Formula; Case; Functional; Remark; Result
gas-phase reaction NH3 + SiF(OSiH3)3 → HF + Si(NH2)(OSiH3)3; "second reactant: a molecular model of a fluoride; surface modeled: silica"; ωB97M-V//ωB97X-D3(BJ); not checked against measurements; enthalpy of the singlet transition state relative to the separated reactants at 298 K 85.9 kJ mol⁻¹
gas-phase reaction Zn(NEtMe)2 + NH3 → Zn(NH2)(NEtMe) + HNEtMe; -; CCSD(T)//PBE0-D3(BJ); "not checked against measurements; the saddle lies below the separated products; the barrier from the reactants' complex may be much higher"; one-step barrier height in enthalpy at 298 K with respect to the free reactants -2.1 kJ mol⁻¹
gas-phase conversion of Ir(acac) into IrH(acac)(OH) by oxidative addition of H2O; acac: acetylacetonate; PBE0-D3(BJ)//ωB97X-D3(BJ); the same calculation in ωB97M-V missed its lab check on activation energies; enthalpy of the singlet transition state relative to the separated reactants at 298 K -64.4 kJ mol⁻¹
gas-phase protolysis ScCp3 + HCOOH → Sc(HCOO)Cp2 + CpH; -; r²SCAN-D4//ωB97X-D3(BJ); the same calculation in ωB97M-V missed its lab check on activation energies; enthalpy of the singlet transition state relative to the separated reactants at 298 K -73.1 kJ mol⁻¹
gas-phase reaction CoCp(CO) + Si(OH)(CH3)(OSiH3)2 → CoH(OSi(CH3)(OSiH3)2)Cp(CO); "second reactant: a molecular model of a silanol beside a methyl; surface modeled: a low-k organosilicate"; PBE0-D3(BJ)//ωB97X-D3(BJ); not checked against measurements; enthalpy of the singlet transition state relative to the separated reactants at 298 K 85.2 kJ mol⁻¹
the gas-phase reaction MoH2Cp2 + HOSiH2OSiH2OH → MoH(OSiH2OSiH2OH)Cp2 + H2; "second reactant: a molecular model of a pair of neighbouring silanols; surface modeled: silica"; ωB97M-V//ωB97X-D3(BJ); "not checked against measurements; a proton relay through the neighboring OH wasn't searched, and can be far lower"; enthalpy of the singlet transition state relative to the separated reactants at 298 K 146.5 kJ mol⁻¹
gas-phase reaction SiH3OC(CF3)(CHC(CF3)(O)) → SiHOC(CF3)(CHC(CF3)(O)) + H2; -; optB88-vdW//ωB97M-V; the same calculation in ωB97M-V missed its lab check on main-group barriers; ΔH‡ at 298 K for one step 230.1 kJ mol⁻¹
gas-phase reaction SiCl(CH3)3 + Si(OH)(NH2)3 → Si(CH3)3(OSi(NH2)3) + HCl; "second reactant: a molecular model of a silanol on nitride; surface modeled: silicon nitride"; ωB97M-V//ωB97X-D3(BJ); not checked against measurements; enthalpy of the singlet transition state relative to the separated reactants at 298 K 86.3 kJ mol⁻¹
gas-phase reaction SiI3N(CH3)2 → CH3NCH2 + SiHI3; -; ωB97M(2)//PBE0-D3(BJ); the same calculation in ωB97M-V missed its lab check on main-group barriers; ΔH‡ at 298 K for one step 301.9 kJ mol⁻¹
gas-phase reaction B(tBu)Cl2 → BHCl2 + Me2C=CH2; -; ωB97M-V//PBE0-D3(BJ); this method missed its lab check; "enthalpy of activation, ΔH‡, at T = 298 K for one step 167.8 kJ mol⁻¹; activation Gibbs energy ΔG‡ at 298 K and 1 bar for a single step 173 kJ mol⁻¹; activation Gibbs energy ΔG‡ at 500 K and 1 bar for a single step 177 kJ mol⁻¹; activation Gibbs energy ΔG‡ at 700 K and 1 bar for a single step 181 kJ mol⁻¹"
gas-phase reaction HfI4 + SiCl(OSiH3)3 → HfClI3 + SiI(OSiH3)3; "second reactant: a molecular model of a chloride; surface modeled: silica"; PW6B95-D3(BJ)//ωB97X-D3(BJ); "not checked against measurements; another of the model's groups binds in the highest saddle, which may lie too low"; enthalpy of the singlet transition state relative to the separated reactants at 298 K 35.3 kJ mol⁻¹
gas-phase reaction TaF5 + SiH4 → TaHF4 + SiH3F; -; r²SCAN-D4//PBE0-D3(BJ); not checked against measurements; one-step barrier height in enthalpy at 298 K with respect to the free reactants 69.2 kJ mol⁻¹
gas-phase reaction Rh(CH2CHCH2)3 → Rh(CH2CHCH2) + CH2CHCH2CH2CHCH2; -; r²SCAN-D4//PBE0-D3(BJ); "the same calculation in ωB97M-V missed its lab check on main-group barriers; the saddle lies below the separated products"; ΔH‡ at 298 K for one step 117.2 kJ mol⁻¹
protolysis reaction TiCl4(g) + CH3CH(CH3)OH(g) → Ti(CH3CH(CH3)O)Cl3(g) + HCl(g); -; r²SCAN-D4//ωB97X-D3(BJ); the same calculation in ωB97M-V missed its lab check on activation energies; enthalpy of the singlet transition state relative to the separated reactants at 298 K -0.6 kJ mol⁻¹
the gas-phase protolysis BCl3 + CH3CH(CH3)OH → BCl2OCH(CH3)2 + HCl; -; CCSD(T)//ωB97X-D3(BJ); the same calculation in ωB97M-V missed its lab check on activation energies; enthalpy of the singlet transition state relative to the separated reactants at 298 K 18.7 kJ mol⁻¹
gas-phase reaction Sc(Me-amd)Cp2 → Sc(CH3)Cp2 + CH3NCNCH3; Me-amd: N,N'-dimethylacetamidinate; ωB97M-V//PBE0-D3(BJ); "this method missed its lab check on main-group barriers; the saddle lies below the separated products; a bond opens before this saddle, over an unknown barrier"; ΔH‡ at 298 K for one step 245.3 kJ mol⁻¹
the gas-phase reaction NiCp2 + H2O → NiCp(OH) + CpH; -; PBE0-D3(BJ); "not checked against measurements; the saddle lies below the separated products; the barrier from the reactants' complex may be much higher"; "one-step barrier height in enthalpy at 298 K with respect to the free reactants 93.9 kJ mol⁻¹; single-step activation entropy from isolated reactants at T = 298 K, p = 1 bar -126 J/(mol K)"
gas-phase silylation Ni(CH2CHCH2)Cp + SiH4 → Ni(SiH3)Cp + CH3CHCH2; -; r²SCAN-D4//ωB97X-D3(BJ); not checked against measurements; H(TS) − H(separated reactants) at 298 K on the triplet (S = 1) surface 107.0 kJ mol⁻¹
gas-phase reaction HfCl4 + cyclo[NHSiH2NHSiH2] → Hf(cyclo[NSiH2NHSiH2])Cl3 + HCl; "second reactant: a molecular model of a silazane ring of two Si; surface modeled: silicon nitride"; CCSD(T)//ωB97X-D3(BJ); "not checked against measurements; the saddle lies below the separated products; a structure keeps a stray imaginary mode; its basis overbinds saddles with such heavy atoms, so the barrier is probably too low"; enthalpy of the singlet transition state relative to the separated reactants at 298 K 38.6 kJ mol⁻¹
the gas-phase reaction AlCl2(NiPr2) → AlHCl2 + iPrN=CMe2; -; CCSD(T)//PBE0-D3(BJ); "not checked against measurements; the saddle lies below the separated products"; enthalpy of activation, ΔH‡, at T = 298 K for one step 129.3 kJ mol⁻¹
gas-phase reaction Sn(tBu)(NMe2)3 + NH3 → Sn(NH2)(NMe2)3 + isobutane; -; ωB97M-V//PBE0-D3(BJ); "not checked against measurements; the barrier from the reactants' complex may be much higher"; "one-step barrier height in enthalpy at 298 K with respect to the free reactants 191.2 kJ mol⁻¹; one-step Gibbs free energy barrier at 298 K and 1 bar relative to the separated reactants 238 kJ mol⁻¹; one-step Gibbs free energy barrier at 500 K and 1 bar relative to the separated reactants 269 kJ mol⁻¹; one-step Gibbs free energy barrier at 700 K and 1 bar relative to the separated reactants 299 kJ mol⁻¹"
vapor-phase conversion of CuCl and SiH2I2 into CuI and SiH2ClI by exchange of ligands; -; ωB97M-V//ωB97X-D3(BJ); not checked against measurements; enthalpy of the singlet transition state relative to the separated reactants at 298 K -31.2 kJ mol⁻¹
gas-phase reaction Sb(OtBu)3 + NH3 → Sb(NH2)(OtBu)2 + tBuOH; -; PBE0-D3(BJ); "not checked against measurements; the barrier from the reactants' complex may be much higher"; "one-step barrier height in enthalpy at 298 K with respect to the free reactants 42.7 kJ mol⁻¹; single-step activation entropy from isolated reactants at T = 298 K, p = 1 bar -157 J/(mol K)"
gas-phase reaction IrCl(CO)2 + NH3 → Ir(NH2)(CO)2 + HCl; -; ωB97M-V//PBE0-D3(BJ); "not checked against measurements; the saddle lies below the separated products; a lower saddle may have been missed; the barrier from the reactants' complex may be much higher"; "one-step barrier height in enthalpy at 298 K with respect to the free reactants 49.8 kJ mol⁻¹; one-step Gibbs free energy barrier at 298 K and 1 bar relative to the separated reactants 94 kJ mol⁻¹; one-step Gibbs free energy barrier at 500 K and 1 bar relative to the separated reactants 125 kJ mol⁻¹; one-step Gibbs free energy barrier at 700 K and 1 bar relative to the separated reactants 155 kJ mol⁻¹"
gas-phase reaction cyclo[C(CH2CH3)CH2CH2CH2CH2CH] → cyclo[C(CH2CH3)CHCH2CH2CHCH] + H2; -; rev-vdW-DF2//PBE0-D3(BJ); the same calculation in ωB97M-V missed its lab check on main-group barriers; ΔH‡ at 298 K for one step 216.9 kJ mol⁻¹
gas-phase reaction Si(NEt2)4 → Si(NHEt)(NEt2)3 + C2H4; -; r²SCAN-D4//PBE0-D3(BJ); not checked against measurements; enthalpy of activation, ΔH‡, at T = 298 K for one step 279.9 kJ mol⁻¹
gas-phase reaction Ni(EtCp)2 + H2 → Ni(EtCp)H + EtCpH; -; ωB97M(2)//PBE0-D3(BJ); "not checked against measurements; the saddle lies below the separated products; oxidative addition wasn't searched"; one-step barrier height in enthalpy at 298 K with respect to the free reactants 180.8 kJ mol⁻¹
the gas-phase reaction Hf(nPr)(OMe)3 → HfH(OMe)3 + propene; -; CCSD(T)//PBE0-D3(BJ); not checked against measurements; enthalpy of activation, ΔH‡, at T = 298 K for one step 142.4 kJ mol⁻¹
the gas-phase reaction Al(dmap)I2 → Al(CH3N(CH2)CH2CH(CH3)O)I + HI; dmap: 1-dimethylamino-2-propoxide; r²SCAN+rVV10//PBE0-D3(BJ); "the same calculation in ωB97M-V missed its lab check on main-group barriers; the saddle lies below the separated products; a bond opens before this saddle, over an unknown barrier"; ΔH‡ at 298 K for one step 257.0 kJ mol⁻¹
oxidative addition reaction RhCl(PF3) + HCl → RhHCl2(PF3) in the gas phase; -; PW6B95-D3(BJ)//ωB97X-D3(BJ); the same calculation in ωB97M-V missed its lab check on activation energies; H(TS) − H(separated reactants) at 298 K on the triplet (S = 1) surface 25.8 kJ mol⁻¹
gas-phase oxidative addition MoCp2 + H2O → MoHCp2(OH); -; PBE0-D3(BJ)//ωB97X-D3(BJ); the same calculation in ωB97M-V missed its lab check on activation energies; H(TS) − H(separated reactants) at 298 K on the triplet (S = 1) surface 142.3 kJ mol⁻¹
reaction RhH(CO)4(g) + SiH4(g) → Rh(SiH3)(CO)4(g) + H2(g); -; r²SCAN-D4//ωB97X-D3(BJ); not checked against measurements; enthalpy of the singlet transition state relative to the separated reactants at 298 K 194.1 kJ mol⁻¹